Simulation summary

subsurface interstitial Cl under the Al-terminated RuAl(100) surface (1.4 Cl atoms/nm², most stable site up to 2.15 Å deep) was studied in r2SCAN+rVV10 on rescaled rev-vdW-DF2 geometries (remark: the same calculation in rev-vdW-DF2 missed its lab check on pure metals; a host atom moved far off its site), where its solution energy E_sol of Cl relative to HCl(g) − ½ H2(g) (E_sol < 0 exothermic) equals 5.28 eV and its ΔE relative to on-surface Cl equals 7.30 eV.